Computed values

r2SCAN gives trigonal ordered Cd0.5Zn0.5Te in P3m1 a polycrystalline shear modulus in the Voigt-Reuss-Hill approximation of 18.24 GPa, a polycrystalline Young's modulus (Hill) of 48.07 GPa, an elastic stiffness constant C11 of 67.64 GPa, an elastic stiffness constant C12 of 32.82 GPa, an elastic stiffness constant C13 of 26.88 GPa and an elastic stiffness constant C33 of 87.99 GPa. r2SCAN gives monoclinic AlCo2CuPt4(010) in Cm (4.1-Å-thick slab) a vacuum work function of 4.76 eV. HSE06 predicts that oxygen substituting for carbon (O_C) in cubic Al2CMo3 in P4_132 (1 of 4 replaced) (remark: doubtful: it includes the strain energy of another functional's geometry) has a substitution energy E_sub of -1.13 eV. HSE12s gives a neutral Cu interstitial in AgCu8Se6 in R-3 (30-atom cell) an average DOS within approximately ±0.4 eV of the Fermi level of 0.378 states/eV per atom. HSE06 predicts that carbon substituting for boron (C_B) in cubic NpB12 (neptunium dodecaboride) in Fm-3m (with 8.33% carbon) has an average DOS within approximately ±0.4 eV of the Fermi level of 0.104 states/eV per atom, a spin polarization near the Fermi level of -15.40 %, a net spin magnetic moment per cell of 3.834 Bohr magnetons and a maximum spin magnetic moment on a single atom of 3.165 Bohr magnetons. MACE-MPA-0 (machine-learned potential) predicts that monoclinic BaO6Sr2Zn3 in C2 has a B0 of 82 GPa. HSE06 gives the neutral zinc vacancy (V_Zn) in tetragonal PdY3Zn2 in P4/mmm (24-site supercell) an average DOS within approximately ±0.4 eV of the Fermi level of 0.592 states/eV per atom. PBEsol gives a neutral indium antisite on the palladium site (In_Pd) (next to 3 Hf, 3 In, 4 Pd and 1 Zr) in hexagonal HfIn2Pd4Zr in P-6m2 (32-site supercell) an average DOS within approximately ±0.4 eV of the Fermi level of 0.545 states/eV per atom. mBEEF gives orthorhombic AlPt4Sc2Si(010) in Amm2 (8.8-Å-thick slab) (remark: doubtful: it includes the strain energy of another functional's geometry) a γ_surf of 1.89 J m⁻². HSE06 predicts that the (110) surface of Ca3Zn2Si4 in C2/m (7.7 Å film) has an average DOS within approximately ±0.2 eV of the Fermi level of 0.221 states/eV per atom. PBEsol gives monoclinic As2BCs3(110) in C2/c (20.2-Å-thick slab) a calculated E_gap of 1.35 eV. As measured, bulk As2BCs3 (monoclinic) has a band gap of 1.8 eV (single crystal). r2SCAN+D3(BJ) predicts that the (110) surface of Li2SiO3 in Cmc21 (14.0 Å film) has a CBM depth below vacuum of 1.04 eV. DSH predicts that YVO4 in I41/amd has a calculated largest spacing between adjacent energy levels near the Fermi level of 6.068 eV and a calculated energy gap between occupied and unoccupied states of 6.068 eV. Experimentally, it has a band gap of 3.7 eV (phosphor host, Eu activated). PBEsol gives aluminum substituting for cobalt (Al_Co) in tetragonal Co2Hf3Rh in P4/mmm (1 of 8 replaced) (remark: doubtful) a net spin magnetic moment per cell of 0.750 Bohr magnetons and a maximum spin magnetic moment on a single atom of 0.811 Bohr magnetons. HSE06 predicts that tetragonal AlPd5Zn4(110) in P4/mmm (8.6-Å-thick slab) has a calculated E_gap of 0.00 eV. HSE06 gives the neutral gallium vacancy (V_Ga) (next to 2 Ga, 5 Hf and 2 Zr) in monoclinic ordered Hf0.5Zr0.5Ga in C2 (32-atom simulation cell, with respect to the elemental phases) (remark: doubtful: it includes the strain energy of another functional's geometry) a formation enthalpy of 3.20 eV. r2SCAN gives ruthenium substituting for aluminum (Ru_Al) in rhombohedral lanthanum aluminum oxide (with 12.5% ruthenium) a net spin magnetic moment per cell of 1 Bohr magnetons and a maximum spin magnetic moment on a single atom of 0.650 Bohr magnetons. r2SCAN gives the (110) surface of Co4PtNi4 in I4/mmm (21.2 Å film) a maximum spin magnetic moment on a single atom of 2.159 Bohr magnetons. r2SCAN+rVV10 predicts that Nb substituting for Ta in TaPtS2Se2 in P3m1 (1 in 4) has a substitution energy E_sub of -0.14 eV. r2SCAN predicts that a neutral scandium antisite on the tin site (Sc_Sn) in trigonal OSc6Sn2 in P-3m1 (27-atom simulation cell, with respect to the elemental phases) has a formation enthalpy of 2.26 eV. LDA gives a neutral Al-on-As antisite (next to 6 In) in In2AlAs3 in P-3m1 (24-atom cell) an average DOS within approximately ±0.4 eV of the Fermi level of 0.421 states/eV per atom. r2SCAN predicts that silver substituting for platinum (Ag_Pt) in tetragonal Pt2SnY2 in P4/mbm (1 of 12 replaced) has an average DOS within approximately ±0.4 eV of the Fermi level of 0.466 states/eV per atom. PET-OMat-S (machine-learned potential) predicts that orthorhombic AsPt2Sb3Sr2 in Amm2 has a B0 of 64 GPa. PET-MAD-S 1.6 (machine-learned potential) gives the neutral niobium vacancy (V_Nb) (site 2 of 2) in α-niobium dioxide (in the niobium-rich limit, using a cell of 48 atoms) a formation enthalpy of 2.82 eV.